formula	case	method	remark	stable charge across the gap of Si [e]
a regular Si-Si bond with added O near the interface of SiO2 on Si(001) (model 2)	1.9 Å into the Si from interface 1	r2SCAN meta-GGA	one site in one model; shallow levels aren't counted	0.00